Compound; Space group; Functional; Calculated E_g^dir [eV]
jadeite-type AlNaGe2O6; C2/c, No. 15; r2SCAN meta-GGA; 4.48